Task: estimate the LDA result for phosphorus at the sulfur position (next to 3 V) in WVS₂Se₂ (P3m1) (25% P substitution).
Answer: density of states within about 0.4 eV of the Fermi level 0.401 states/eV per atom

Task: estimate the r²SCAN result for ReMoP2I2 (Pmc21).
Answer: density of states within about 0.4 eV of the Fermi level 0.492 states/eV per atom